Task: estimate the r2SCAN+rVV10 result for the reaction SiH2Cl2 → SiH2Cl* + Cl* (dissociative adsorption) on bare Ge(100) surface with buckled (asymmetric) dimers ordered p(2×2) (1.28 nm² supercell) (remark: this method missed its lab check on barriers; a barrierless path may exist).
Answer: surface reaction barrier from the adsorbed reactant, E_act 0.24 eV, E_TS relative to separated reactants -0.21 eV, backward reaction barrier 1.18 eV and energetic span δE, max(E_j − E_i) with state j after state i 0.24 eV

Task: estimate the rev-vdW-DF2//r2SCAN+rVV10 result for the reaction N-H* + SiH3(NiPr2) → N-SiH3* + HNiPr2 (first ligand exchange) on TiN(111), with a full layer of NH in the places of the next N (0.93 nm² cell) (remark: r2SCAN+rVV10 missed its lab check on barriers).
Answer: surface reaction barrier from the adsorbed reactant, E_act 1.46 eV, E_TS relative to separated reactants 1.00 eV, energy barrier of the reverse surface reaction, from adsorbed products 2.15 eV and overall energy barrier including desorption (largest rise from any state to a later one) 1.46 eV

Task: estimate the HSE06-D3(BJ)//r2SCAN+rVV10 result for the reaction B(C2H5)3(g) + H* → B(C2H5)2* + C2H6(g) (exchange with a surface group; the molecule's C atom bonds to the surface group's H atom, and the rest of the molecule stays on the surface) at a surface Al atom on AlN(0001) under H coverage (one top atom in four left bare, the rest capped with H, 1.00 nm² cell) (remark: not checked against measurements).
Answer: E(TS) − E(adsorbed reactants) 1.31 eV, TS energy relative to isolated reactants 0.12 eV, reverse energy barrier from the product state before desorption 0.99 eV and overall energy barrier including desorption (largest rise from any state to a subsequent one) 1.31 eV

Q: What does rev-vdW-DF2//r2SCAN+rVV10 give for the reaction Si-H* + Sb(OEt)3 → Si-Sb(OEt)2* + EtOH (ligand exchange on a hydrogen-ended surface) on H-terminated Si(100)-(2×1) with one H per dimer atom (1.18 nm² supercell) (remark: not checked against measurements)?
A: The surface reaction barrier from the adsorbed reactant, E_act is 0.80 eV, the E_TS relative to separated reactants is 0.26 eV and the energy barrier of the reverse surface reaction, from adsorbed products is 0.17 eV.